Computed values

## beta-InSe (space group P63/mmc), Cd incorporated on the Se sublattice, on 1 of 16 sublattice sites
PET-OMat-S+D3(BJ) (machine-learned potential) results
substitution energy: 2.46 eV

## In2Al2AsSb3 (space group P1), neutral As on the Sb site (next to 3 Al and 1 In), 32-atom simulation cell
hybrid DFT (HSE06) results
calculated widest gap near the Fermi level: 0.791 eV
calculated gap between filled and empty levels: 0.791 eV

## Ni7GaP2 (space group I4/mmm), neutral vacancy on the P sublattice, 50-atom simulation cell
HSEsol results
density of states within about 0.4 eV of the Fermi level: 0.316 states/eV per atom

## Ga9TeSe5S3 (space group P31m), intermediate pair configuration
BEEF-vdW results
calculated widest gap near the Fermi level: 0.911 eV
calculated gap between filled and empty levels: 0.911 eV

## Mg2TaN3 (space group C2/c), (110) surface, 9.9 Å film
r2SCAN+SOC results
electron affinity: 2.13 eV

## Sn4SbP2(11-20) surface (space group R-3m), film 10.2 angstroms in thickness
DFT (PBEsol) results
density of states within about 0.2 eV of the Fermi level: 0.380 states/eV per atom

## La2Pd6P(0001) surface (space group R-3m), film 5.7 angstroms in thickness
optB88-vdW results
density of states within about 0.2 eV of the Fermi level: 0.526 states/eV per atom

## CaLa3Te4 (space group Cmmm), neutral Ca on the La site (site 1 of 2), relative to the pure elements, supercell of 32 atoms
SevenNet-0 (machine-learned potential) results
formation energy: -0.24 eV

## KLi2F3 (space group I4/mmm)
hybrid DFT (HSE06) results
lattice constant a: 3.780 Å
lattice constant c: 9.771 Å
density: 2.616 g/cm³
mean distance to the nearest neighbour: 2.042 Å
shortest distance between two atoms: 1.878 Å

## Sn2WMo2S10 (space group Cm), freestanding sheet, 1-layer-thick film
HSE06+D3 results
cleavage energy: 0.29 J/m2

## W2Mo3S6Se4 (space group Cm)
HSE06+D3(BJ) results
remark: doubtful: it includes the strain energy of another functional's geometry
formation energy: -0.90 eV/atom

## Co2Au10InSn3 (space group Cm)
PBEsol+DMFT results
largest lasting moment of a d shell in the paramagnet: 1.054 μB
largest instantaneous moment of a d shell: 1.638 μB
mass enhancement of the quasiparticles: 2.341

## Y8NSe3S3 (space group R-3m)
DFT (r2SCAN) results
lattice constant a: 7.804 Å
lattice constant c: 19.59 Å

## ScTe4 (space group P4/mcc)
WC results
density of states within about 0.2 eV of the Fermi level: 0.352 states/eV per atom

## Sr4Pd6Cu2SnSb7 (space group P1), close pair
hybrid DFT (HSE06) results
remark: doubtful: it includes the strain energy of another functional's geometry
interaction energy of the pair (negative for attraction): -0.024 eV

## RuO2(110) surface (space group P42/mnm), film 9.5 angstroms in thickness
DFT (PBEsol) results
calculated band gap: 0.00 eV
experiment: bulk RuO2 (rutile, P42/mnm): band gap 0 eV (metallic, no gap)

## NiAs-type NiPo, neutral vacancy on the Po sublattice, 32-atom simulation cell
r2SCAN+rVV10 results
density of states within about 0.4 eV of the Fermi level: 0.646 states/eV per atom

## Sc4Ag2CuAl (space group R-3m)
DFT (r2SCAN) results
density of states within about 0.4 eV of the Fermi level: 0.753 states/eV per atom

## Cs2PbTe2 (space group C2/c)
HISS results
calculated widest gap near the Fermi level: 2.265 eV
calculated gap between filled and empty levels: 2.265 eV

## Hg5Se2Te3 (space group I-4m2)
DFT (PBEsol) results
lowest optical phonon at the zone centre (negative if imaginary): 15.77 cm⁻¹

## Ni8Ge (space group I4/mmm), neutral vacancy on the Ni sublattice (next to 2 Ge and 10 Ni), 27-atom supercell, Ge-rich conditions
BEEF-vdW results
remark: doubtful: it includes the strain energy of another functional's geometry
formation energy: 0.82 eV

## Zn4O3S(100) surface (space group I-42m), film 9.6 angstroms in thickness
hybrid DFT (HSE06) results
ionization energy: 5.08 eV

## ZnHfO3 (space group Pnma)
LAK results
calculated band gap: 3.89 eV

## V13W3 (space group Amm2)
DFT (LDA) results
density of states within about 0.4 eV of the Fermi level: 1.417 states/eV per atom